Computed values

We ran DFT (PBEsol) on Mo₃TaC₂N₂ (P3m1) and found that its bulk modulus is 360 GPa.

We ran PET-OMat-S (machine-learned potential) on NbSi₂C₃ (Imm2) and found that its bulk modulus is 190 GPa.